DFT results

r2SCAN gives sodium copper sulfide (NaCu3S3) (P-6m2) a formation energy per atom of -0.46 eV per atom.
r2SCAN gives Y2Ge2O7 (C2/m) a formation energy per atom of -2.83 eV per atom.
r2SCAN gives AlSbF6 (R-3) a formation energy per atom of -3.07 eV per atom.
PBE predicts that ReNF (P2_1/c) has a formation energy per atom of -0.79 eV per atom.
r2SCAN predicts that potassium sodium vanadium oxide (K2NaVO4) (I-4) has a formation energy per atom of -2.34 eV per atom.
PBE gives Fe6Rh9Sn5 (I-4) a formation energy per atom of -0.25 eV per atom.
r2SCAN predicts that potassium rhodium germanide (KRh2Ge2) (I4/mmm) has a formation energy per atom of -0.50 eV per atom.
r2SCAN gives the Zr-Cu-Al compound Zr2Cu3Al (P6_3/mmc) a formation energy per atom of -0.30 eV per atom.
r2SCAN gives calcium zinc aluminum nitride (Ca2ZnAl2N4) (P6_3/mmc) a formation energy per atom of -1.02 eV per atom.
r2SCAN predicts that TiP2Se3S3 (P-1) has a formation energy per atom of -0.60 eV per atom.
r²SCAN+rVV10 predicts that VSi2O2N2 (P-3m1) has a formation energy per atom of -1.95 eV per atom.
HSE06 predicts that radium lutetium oxide (RaLu2O4) (Cmcm) has a formation energy per atom of -3.24 eV per atom.
r2SCAN gives PbMnO3 (Pnma) a formation energy per atom of -1.67 eV per atom.
r2SCAN gives Th(PO4)F (P2_1/m) a formation energy per atom of -3.42 eV per atom.
r²SCAN+rVV10 gives barium gold antimonide (BaAuSb) (P6_3/mmc) a formation energy per atom of -1.06 eV per atom.
r²SCAN+U+rVV10 gives sodium manganese fluoride (Na2MnF6) (P-31m) a formation energy per atom of -2.83 eV per atom.
r2SCAN predicts that lithium iron arsenide (LiFeAs) (P6_3mc) has a formation energy per atom of -0.26 eV per atom.
r2SCAN predicts that lanthanum yttrium carbide (La2YC6) (C2/m) has a formation energy per atom of -0.33 eV per atom.
r²SCAN+U predicts that Co3Sb2O6 (I-43m) has a formation energy per atom of -1.26 eV per atom.
r2SCAN gives tungsten manganese boride (W4MnB5) (Cmcm) a formation energy per atom of -0.39 eV per atom.
PBE gives GdMg9 (R-3m) a formation energy per atom of -0.01 eV per atom.
r2SCAN predicts that Ba4SnTeS4 (P21/m) has a formation energy per atom of -1.98 eV per atom.
r²SCAN+U predicts that K3FeIF5 (P4/m) has a formation energy per atom of -2.43 eV per atom.
HSE06 gives KSiBO4 (P31c) a formation energy per atom of -2.61 eV per atom.
r2SCAN predicts that sodium magnesium molybdenum oxide (Na2MgMoO5) (P4/nmm) has a formation energy per atom of -2.28 eV per atom.
r²SCAN+rVV10 gives CsNaPbO3 (C2/c) a formation energy per atom of -1.44 eV per atom.
PBE gives niobium telluride (Nb3Te4) (P6_3/m) a formation energy per atom of -0.47 eV per atom.
r²SCANh predicts that Cs2(PF6)I (P312) has a formation energy per atom of -2.80 eV per atom.
r2SCAN gives BaTe2O7 (P2/c) a formation energy per atom of -1.55 eV per atom.
PBE predicts that lithium niobium osmium silicide (LiNbOsSi) (F-43m) has a formation energy per atom of -0.47 eV per atom.
r2SCAN predicts that 3R-CuGaO2 has a formation energy per atom of -1.51 eV per atom.
r²SCAN+U predicts that Li3Ni4Al3O10 (Pm) has a formation energy per atom of -2.29 eV per atom.